Calculated properties

## unsupported 5-cation-layer ZrO2 (101) slab cleaved from the tetragonal P42/nmc phase, indexed on a 3.6 × 3.6 × 5.2 Å cell, with 1 HCl taken up on each face per 45 Å² cell
r2SCAN on r2SCAN+rVV10 geometries results
remark: not checked against measurements
surface formation energy (mean of both faces, relative to the crystal and free HCl at 0 K): 0.6 J/m²
E_form from bulk monoclinic P21/c and free molecular HCl at 0 K: 236.2 meV per cation
energy of the parent bulk crystal relative to the bulk monoclinic (P21/c) phase: 79.8 meV per cation
reaction energy per HCl taken up by the bare film (negative if exothermic): -1.951 eV

## free-standing HfO2 slab (parent phase: monoclinic P21/c, orientation: (100), cation layers: 6), with 2 × (O replaced by NH) on each face per 27 Å² cell
PBEsol on r2SCAN+rVV10 geometries results
remark: not checked against measurements
surface formation energy (mean of both faces, relative to the crystal and free NH3 and H2O at 0 K): 2.7 J/m²
total energy referenced to the monoclinic (P21/c) bulk crystal and isolated NH3 and H2O at T = 0 K: 754.7 meV per cation
reaction energy relative to the bare film per O replaced by NH, with NH3 consumed and H2O released (negative if favorable): 0.723 eV